Computed values

Crystal	Space group	Theory	Mean atomic volume [Å³/atom]
Ba6ZrS8	Fm-3m	PET-OMAD-S+D3(BJ) (machine-learned potential)	30.9